LDA (VWN) gives MgCsRbBr<sub>2</sub>Cl<sub>2</sub> in #107 (remark: doubtful: it includes the strain energy of another functional's geometry) an enthalpy of mixing ΔH<sub>mix</sub> from the I4mm end members RbCsMgCl<sub>4</sub> and RbCsMgBr<sub>4</sub> of -22.93 meV per atom.